Computed values

TlTaF6 (R-3m), neutral F interstitial, 24-atom cell by r2SCAN meta-GGA -> largest shift of a host atom 1.630 Å
K2Li2HfSe4 (C2/m, monoclinic), neutral missing K atom, supercell size: 27 atoms by r2SCAN meta-GGA -> largest shift of a host atom 0.191 Å
Si5C3 (P3m1, trigonal), neutral C self-interstitial, supercell size: 32 atoms by r2SCAN meta-GGA -> largest shift of a host atom 0.993 Å
AgAl5 (P3m1, trigonal), neutral Al self-interstitial, supercell size: 48 atoms by r2SCAN meta-GGA (remark: doubtful: the cell, or its vacuum, may be too small for this result) -> largest shift of a host atom 1.843 Å
NbCuAl2 (P4/mmm), neutral N interstitial, 32-atom cell by r2SCAN meta-GGA -> largest shift of a host atom 0.115 Å
Si2CGe (Pmc21, orthorhombic), neutral missing Si atom (site 3 of 4), supercell size: 32 atoms by r2SCAN meta-GGA -> largest shift of a host atom 0.460 Å
Sr3SeF3 (R-3, rhombohedral), neutral Se self-interstitial, supercell size: 28 atoms by HSE06 hybrid DFT -> largest shift of a host atom 0.048 Å
Ba2Mn2As2O (C2/m, monoclinic), neutral H interstitial, supercell size: 28 atoms by r2SCAN meta-GGA -> largest shift of a host atom 0.214 Å
V3AlC2 (P63/mmc), neutral H interstitial, 48-atom cell by r2SCAN meta-GGA -> largest shift of a host atom 0.067 Å
KNa2 (P63/mmc), neutral Na interstitial, 36-atom cell by r2SCAN meta-GGA -> largest shift of a host atom 0.748 Å
ScHfSb (P4/nmm), neutral Sc interstitial, 24-atom cell by r2SCAN meta-GGA -> largest shift of a host atom 0.384 Å
La4InCl5 (P-1), neutral Cl interstitial, 30-atom cell by r2SCAN meta-GGA -> largest shift of a host atom 1.462 Å